r2SCAN predicts that Pd$_{3}$AuZn$_{8}$ (C2/m) has a states at the Fermi level of 0.28 per eV per atom.